Simulation summary

amorphous HfO₂ with an areal OH density of 6.7 groups/nm², reaction O-H* + TaCl5 → O-TaCl4* + HCl (first ligand exchange), 1.19 nm² cell
functional: r2SCAN+rVV10
remark: not checked against measurements; one patch of a glass that a learned potential made; other bonds change too
E_ads before reaction (negative = bound): -2.39 eV

α-quartz SiO₂(10-10) surface with 7.6 vicinal Si-OH groups per nm², etch step (*O)3SiF + HF(g) → (*O)2SiF2 + *OH (HF breaking the Si-O back bond, with a neighbouring group of the surface as the proton's relay), 1.31 nm² cell
functional: HSE06-D3(BJ)//r2SCAN+rVV10 with a ωB97M-V cluster correction
remark: r2SCAN+rVV10 missed its lab check on barriers
activation energy from the adsorbed state: 1.83 eV
transition-state energy relative to the separated reactants: 1.18 eV
activation energy of the reverse reaction: 1.50 eV